Simulation summary

Compound  Space group  System  Functional  Remark  Result  experiment
Y8P3Te4Se  R-3m, #166  -  optB88-vdW  -  density of states N(E) averaged over approximately EF ± 0.4 eV 0.379 states/eV per atom  -
Zn3PdPt2Zr3  P31m, #157  neutral B in an interstitial position (B_i), 27-atom supercell  r2SCAN  -  density of states N(E) averaged over approximately EF ± 0.4 eV 0.542 states/eV per atom  -
TaKN2  I-42d, #122  neutral K monovacancy (VK), vs. pure elements, 32 atoms/cell  HSE06  doubtful: it includes the strain energy of another functional's geometry  ΔEf 3.4 eV  -
SrYAgSe3  C2/m  neutral Ar interstitial, 36-atom cell  HSE06  -  greatest distance moved by any host atom 1.637 Å  -
La6Ir2CoAu  R3  Pd substituting for Au, 1 in 4  HSE06  -  energy of substitution -0.4 eV  -
Cu2AgRu  P3m1, #156  -  PBEsol  -  unit-cell parameter a 2.652 Å; lattice parameter c 8.768 Å; ρ_calc 10.45 g/cc; mean nearest-neighbour distance 2.569 Å; minimum distance between any two atoms 2.512 Å  -
V2K2H3FCl4  Fmmm, #69  -  PBEsol  -  net magnetic moment μ 0.3 Bohr magnetons per atom  -
In4Au3Sb2  P3m1, #156  -  LDA  doubtful  density of states N(E) averaged over approximately EF ± 0.4 eV 0.352 states/eV per atom  -
MgMoF6  P-31c  V substituting for Mo, 1 in 6  r2SCAN+rVV10  doubtful: the run may have ended in a false, metastable or unconverged electronic or spin state  maximum atom-resolved spin moment 1.247 Bohr magnetons  -
Y2TeS  P63/mmc, #194  neutral S monovacancy (VS), vs. pure elements, 32 atoms/cell  PET-OMat-S (machine-learned potential)  -  ΔEf 4.7 eV  -
Ca4IrCu  C2/c  (001) surface, 10.6 Å film  r2SCAN+D3(BJ)-ATM+SOC  doubtful: it includes the strain energy of another functional's geometry  surface energy per unit area 0.9 J m⁻²  -
WRhPt  Imm2  (110) surface, 8.9 Å film  PBEsol  -  work function 5.2 eV  -
Ta8VMo3  I4mm  -  HISS  -  volume per atom 17 A^3/atom  -
HfZr2MoC4  R3m  -  PBEsol  -  softest optical mode frequency at q = 0 (negative if unstable) 103.9 cm⁻¹  -
Fe2Pt2Pd5  C2/m  (100) surface, 8.2 Å film  HISS  -  net magnetic moment μ 1.1 Bohr magnetons per atom  -
SnIn6Au2  P-3m1, #164  neutral Sn monovacancy (VSn), vs. pure elements, 36 atoms/cell  PBEsol  doubtful  ΔEf 0.6 eV  -
Zr3Se4Te2  -  S substituting for Te (STe) in a sheet, 25% S doping  HISS  -  IP 5.9 eV  -
Mg3Cd3S5Te  Cm  -  M06-SX  -  calculated largest spacing between adjacent energy levels near the Fermi level 2.254 eV; calculated energy separation between the highest filled and lowest empty states 2.254 eV  -
Sr2CaO3  P-3m1  -  HLE16  -  harmonic average of the effective mass of holes over crystal directions 1.124 m0  -
Ni2PdSc3(110) slab  P4/mmm, #123  d_slab = 8.9 Å  r2SCAN+rVV10  -  density of states N(E) averaged over approximately EF ± 0.2 eV 0.605 states/eV per atom  -
Ge3SSeTe  Cm  (010) surface, 4.0 Å film  r2SCAN  -  IP 5.1 eV  -
MoCu3RuNi3  Pmm2  -  PBEsol  -  density of states N(E) averaged over approximately EF ± 0.4 eV 1.144 states/eV per atom; G_VRH 69.42 GPa; Young's modulus (Voigt–Reuss–Hill average) 188.7 GPa; maximum zone-centre phonon frequency ω_max of the modelled cell 300.4 cm⁻¹; mixing energy relative to MoRu4Ni3 and MoCu4Ni3 in the Pmm2 structure 74.15 meV/atom; Poisson's ratio (Hill) 0.359  -
Sr4Bi2O  P21/m  -  HSE06  -  calculated largest spacing between adjacent energy levels near the Fermi level 0.529 eV; calculated energy separation between the highest filled and lowest empty states 0.529 eV  -
Mg2ScZn  P4mm  (110) surface, 4.4 Å film  vdW-DF  doubtful: it includes the strain energy of another functional's geometry  surface energy per unit area 0.9 J m⁻²  -
SnAg2GeBr6  R3, #146  neutral Ge monovacancy (VGe), 40-atom supercell  PBEsol  -  average outward displacement of the defect's nearest neighbors -0.037 Å  -
Pd  Fm-3m  As substituting for Pd, 1 in 27  rMS-RPBEl  -  energy of substitution -1.3 eV  -
ZrBa6S8  Fm-3m, #225  As substituting for S (AsS) (5-fold site), on 1 of 16 sublattice sites  PBEsol+SOC  -  cell spin magnetic moment 0.992 Bohr magnetons; maximum atom-resolved spin moment 0.293 Bohr magnetons; maximum magnitude of the site-projected orbital moment 0.109 Bohr magnetons  -
stannite HgCu2GeS4  -  Te substituting for S (TeS), on 1 of 16 sublattice sites  PBEsol  -  energy of substitution 0.9 eV  -
V2TaTiGe2  P4mm, #99  Sc substituting for Ta (Sc_Ta), on 1 of 4 sublattice sites  MS-B86bl  -  density of states N(E) averaged over approximately EF ± 0.4 eV 0.491 states/eV per atom  -
CuSbSnS4  Imma, #74  Hg substituting for Sb (HgSb), on 1 of 4 sublattice sites  PBEsol  -  unit-cell parameter a 7.404 Å; b lattice parameter 7.590 Å; lattice parameter c 10.47 Å; ⟨d⟩ from the doped site to its 6 NNs 2.675 Å; ΔV_atom/V_atom -1.307 %  -
AlOCl  Pca21  -  LDA  doubtful: it includes the strain energy of another functional's geometry  E_f -2.6 eV atom⁻¹  AlOCl (orthorhombic): formation enthalpy -793.3 kJ/mol (298 K)
OsCs2O2Cl4(100) slab  I4/mmm, #139  d_slab = 7.2 Å  HSE06  -  calculated direct gap Eg,dir 3.443 eV  -